Computed values

Crystal & System & Method & Remark & Result \\
\hline
homogeneous gas reaction in which NiHCl and SiH4 swap ligands to yield NiH2 and SiH3Cl & - & PW6B95-D3(BJ)//ωB97X-D3(BJ) & not checked against measurements; a ground state's spin is unsure & reaction enthalpy at 298 K 64.6 kJ/mol \\
homogeneous gas reaction in which Hf(CH3)3I and Al(CH3)3 swap ligands to yield Hf(CH3)4 and Al(CH3)2I & - & r2SCAN-D4//ωB97X-D3(BJ) & not checked against measurements & reaction enthalpy at 298 K 38.2 kJ/mol \\
formation of CrO2Cl and SiH3Cl from CrO2Cl2 and SiH3 via gas-phase abstraction & - & r2SCAN-D4//ωB97X-D3(BJ) & the same calculation in ωB97M-V missed its lab check on transition metals' reaction enthalpies & reaction enthalpy at 298 K -115.6 kJ/mol \\
gas-phase reaction MoH2Cp2 + Si(OH)3(Si(OH)3) → MoH(Si(OH)3)Cp2 + SiH(OH)3 & second reactant: a molecular model of an oxygen vacancy, which is an Si-Si bond; surface modeled: silica & r2SCAN-D4//ωB97X-D3(BJ) & not checked against measurements & reaction enthalpy at 298 K -43.9 kJ/mol \\
the gas-phase oxidative addition Rh(hfac)(CO) + CH3OH → RhH(CH3O)(hfac)(CO) & hfac: hexafluoroacetylacetonate & PBE0-D3(BJ)//ωB97X-D3(BJ) & the same calculation in ωB97M-V missed its lab check on transition metals' reaction enthalpies & reaction enthalpy at 298 K -28.1 kJ/mol \\
homogeneous gas reaction in which PtHCl(CO)2 and SiH4 swap ligands to yield PtH2(CO)2 and SiH3Cl & - & PBE0-D3(BJ)//ωB97X-D3(BJ) & not checked against measurements & reaction enthalpy at 298 K -43.1 kJ/mol \\
gas-phase protolysis MgCp2 + CH3OH → Mg(CH3O)Cp + CpH & - & ωB97M-V//ωB97X-D3(BJ) & - & reaction enthalpy at 298 K 37.8 kJ/mol; Gibbs energy of reaction at 100 °C and 1 bar 27.4 kJ/mol; Gibbs energy of reaction at 200 °C and 1 bar 25.3 kJ/mol; Gibbs energy of reaction at 300 °C and 1 bar 23.4 kJ/mol; Gibbs energy of reaction at 400 °C and 1 bar 21.6 kJ/mol \\
homogeneous gas reaction in which ScBr3 and SiF4 swap ligands to yield ScBr2F and SiBrF3 & - & CCSD(T)//ωB97X-D3(BJ) & not checked against measurements & reaction enthalpy at 298 K 57.6 kJ/mol \\
Nb(NH2)F4 + NH3 → Nb(NH2)2F3 + HF (gas-phase protonolysis) & - & PBE0-D3(BJ)//ωB97X-D3(BJ) & the same calculation in ωB97M-V missed its lab check on transition metals' reaction enthalpies & reaction enthalpy at 298 K 73.2 kJ/mol \\
SiHCl2I + HI → SiHClI2 + HCl (gas-phase protonolysis) & - & PBE0-D3(BJ)//ωB97X-D3(BJ) & - & reaction enthalpy at 298 K 12.3 kJ/mol \\
SiBr4 + SiF2 → SiBr3SiBrF2 (insertion, gas phase) & - & PW6B95-D3(BJ)//ωB97X-D3(BJ) & - & reaction enthalpy at 298 K -139.0 kJ/mol \\
homogeneous gas reaction in which NbCl5 and In(CH3)3 swap ligands to yield Nb(CH3)Cl4 and In(CH3)2Cl & - & CCSD(T)//ωB97X-D3(BJ) & not checked against measurements & reaction enthalpy at 298 K -42.4 kJ/mol \\